Crystal, Symmetry, Case, Theory, Remark, Result
AlN2Y, "P4/mmm, No. 123", lattice fixed to that of YScN2, PET-OMat-S (machine-learned potential), -, second-order elastic constant C44 132.8 GPa
AlAs3Ga4P2, "R3m, No. 160", -, PET-OMat-S (machine-learned potential), -, second-order elastic constant C44 37.08 GPa; Poisson's ratio from the Hill-averaged bulk and shear moduli 0.239; H_V (empirical estimate) 6.300 GPa; polycrystalline P-wave velocity 5.282 km s⁻¹; S-wave velocity of the polycrystalline material 3.093 km s⁻¹; Debye temperature (elastic) 361.3 K
InRu, Pm-3m, -, DFT (PBEsol), -, second-order elastic constant C44 114.3 GPa; Poisson's ratio from the Hill-averaged bulk and shear moduli 0.310; polycrystalline P-wave velocity 5.141 km s⁻¹; S-wave velocity of the polycrystalline material 2.699 km s⁻¹; Debye temperature (elastic) 355.1 K
CN5Ta2Zr4, "P3m1, No. 156", -, PET-OMat-S (machine-learned potential), -, second-order elastic constant C44 91.24 GPa; Poisson's ratio from the Hill-averaged bulk and shear moduli 0.295; polycrystalline P-wave velocity 6.545 km s⁻¹; S-wave velocity of the polycrystalline material 3.528 km s⁻¹; Debye temperature (elastic) 508.8 K
PbPd4Zn, "P-6m2, No. 187", -, PET-OMat-S (machine-learned potential), -, second-order elastic constant C44 11.81 GPa; Poisson's ratio from the Hill-averaged bulk and shear moduli 0.420; polycrystalline P-wave velocity 3.657 km s⁻¹; S-wave velocity of the polycrystalline material 1.359 km s⁻¹; Debye temperature (elastic) 179.3 K
As2GaSb, "P3m1, No. 156", -, DFT-LDA, -, second-order elastic constant C44 -27.41 GPa
CuNb2Ru, "P4mm, No. 99", -, PET-OMat-S (machine-learned potential), -, second-order elastic constant C44 80.70 GPa; Poisson's ratio from the Hill-averaged bulk and shear moduli 0.370
AsClMg2, "R3m, No. 160", -, DFT (PBEsol), doubtful, second-order elastic constant C44 10.13 GPa; Poisson's ratio from the Hill-averaged bulk and shear moduli 0.384; polycrystalline P-wave velocity 3.925 km s⁻¹; S-wave velocity of the polycrystalline material 1.701 km s⁻¹; Debye temperature (elastic) 193.3 K